Q: What does r2SCAN give for Co1 Fe6 Ni3 [#99]?
A: The net spin moment is 1.99 μB per atom.

Q: What does HSE06 give for Bi1 Fe1 O4 [#88] (at 6 GPa)?
A: The average DOS within approximately ±0.4 eV of the Fermi level is 0.096 states/eV per atom and the spin polarization P close to the Fermi level is -39.30 %.

Q: What does PBEsol give for Mo2 Rh1 Ta3 [#123]?
A: The formation energy from the elements is -0.28 eV per atom.

Task: estimate the PBEsol result for Fe6 Ge1 Ru1 [#123].
Answer: calculated VBM–CBM gap 0.00 eV

Task: estimate the HSE06 result for MgB4 [Pnma].
Answer: largest Mg–ligand distance in the first coordination shell 2.474 angstrom

Q: What does r2SCAN give for ordered Cd0.5Hg0.5Se [#74]?
A: The crystallographic density Dx is 8.225 g/cm3, the average distance from each atom to its closest neighbor is 2.741 angstrom, the unit cell dimension a is 8.014 angstrom, the lattice parameter b is 11.66 angstrom and the c lattice constant is 8.138 angstrom.

Task: estimate the PBEsol result for Ti6NiAl [Pm-3].
Answer: average DOS within approximately ±0.2 eV of the Fermi level 1.332 states/eV per atom, VRH shear modulus G 38.12 GPa, polycrystalline Young's modulus (Hill) 104.1 GPa, elastic constant C11 210.7 GPa, elastic constant C12 87.57 GPa and elastic constant C44 27.37 GPa

Q: What does PBEsol give for Hf3Si3N8 [R3] (+4.5% biaxial strain in the (0001) plane, other dimensions held)?
A: The strain energy per atom is 44.75 meV atom⁻¹ and the mean in-plane stress σ∥ (positive = tensile) is 12.60 GPa.

Q: What does r²SCAN+rVV10 give for F2 O6 Pt1 Te2 [#147]?
A: The average DOS within approximately ±0.4 eV of the Fermi level is 0.414 states/eV per atom.

Task: estimate the PBEsol result for Ba5 Hf4 O13 [#139] (+2% uniaxial strain along [001]).
Answer: mh* (harmonic average over directions) 1.557 m0, strain energy per atom 4.013 meV atom⁻¹ and axial stress under uniaxial loading (tensile positive) 4.406 GPa

Q: What does r2SCAN give for ordered Si0.5Ge0.5S2 [#5]?
A: The formation energy from the elements is -0.58 eV per atom.

Task: estimate the r2SCAN result for La2 N1 O1 Pd4 Si4 [#123].
Answer: cell volume per atom 16.5 Å³ per atom

Q: What does HSE06 give for Cs1 Nb1 S2 [#187]?
A: The formation energy from the elements is -1.21 eV per atom.

Q: What does r2SCAN give for ScBi2AlGaN5 [Cm]?
A: The formation energy from the elements is -0.36 eV per atom.

Task: estimate the LDA result for InSnP [I4mm].
Answer: average DOS within approximately ±0.2 eV of the Fermi level 0.461 states/eV per atom and average Fermi velocity 9.560 10⁵ m/s

Q: What does PBEsol give for Au3 Na1 Te4 Ti1 [#215]?
A: The formation energy from the elements is -0.38 eV per atom.

Task: estimate the LDA result for demicheleite-(Br) (BiSBr) (+3.6% biaxial strain in the (010) plane, other dimensions held).
Answer: electron effective mass m* 0.38 m0

Task: estimate the LDA result for Rh3 V1 [#221] (+2.4% biaxial strain in the (111) plane).
Answer: calculated VBM–CBM gap 0.00 eV

Q: What does r2SCAN give for ordered Ta0.25Nb0.75N [#12]?
A: The cell volume per atom is 10.7 Å³ per atom.

Q: What does rVV10 give for C6H10Br2HgN2S4 [#2]?
A: The electron effective mass m* is 1.75 m0.

Q: What does MS1 give for Au1 Sb1 Sn1 [#198]?
A: The average DOS within approximately ±0.4 eV of the Fermi level is 0.397 states/eV per atom.

Q: What does r2SCAN give for PtAuSn6 [R-3] (remark: without LO-TO splitting)?
A: The highest optical phonon frequency at Γ is 169 cm-1.

Task: estimate the PBEsol+DMFT result for Ni3 Sb1 [#194] (at 15 GPa).
Answer: calculated VBM–CBM gap 0.00 eV

Task: estimate the PBEsol result for Ti3ZrBi2P2 [P3m1].
Answer: lowest zone-centre optic mode frequency (negative when imaginary) 71.04 cm-1

Task: estimate the r²SCAN+SOC result for ordered InZrSe1.5S1.5 [#6].
Answer: formation energy from the elements -1.07 eV per atom

Task: estimate the GW (G0W0 from PBEsol) result for Al1 B2 [#191] (+2% uniaxial strain along [1-100], other dimensions held).
Answer: average DOS within approximately ±0.2 eV of the Fermi level 0.117 states/eV per atom

Task: estimate the optB86b-vdW result for Cd2 Ru1 Zn4 [#139].
Answer: cell volume per atom 17.1 Å³ per atom

Task: estimate the PBEsol result for Cd1 Cu2 S3 Se1 Si1 [#8].
Answer: formation energy from the elements -0.50 eV per atom

Task: estimate the CHGNet 0.3.0 (machine-learned potential) result for LaRuSbO6 [P312].
Answer: elastic constant C44 35.04 GPa, Poisson's ratio (Hill) 0.381, vL (polycrystal) 5.223 km/s, S-wave velocity of the polycrystalline material 2.289 km/s and θD from elastic constants 318.6 K

Task: estimate the HSE06 result for AgCuAl2S4 [I-42m] (at 10 GPa).
Answer: unit cell dimension a 5.126 angstrom, c lattice constant 10.92 angstrom, crystallographic density Dx 4.094 g/cm3, average distance from each atom to its closest neighbor 2.243 angstrom, minimum first-shell distance around Cu 2.240 angstrom and largest Cu–ligand distance in the first coordination shell 2.240 angstrom

Task: estimate the HSE06 result for ordered Sc3Te0.5Se0.5 [#38] (+3% biaxial strain in the (001) plane).
Answer: strain energy per atom 18.54 meV atom⁻¹ and mean in-plane stress σ∥ (positive = tensile) 4.073 GPa

Q: What does HSE06 give for Al2 Co1 Ni1 [#225]?
A: The calculated VBM–CBM gap is 0.00 eV.